DFT results

At the DFT-r2SCAN level, hexagonal AgBaAs (#194) shows an enthalpy of formation of -0.95 eV per atom.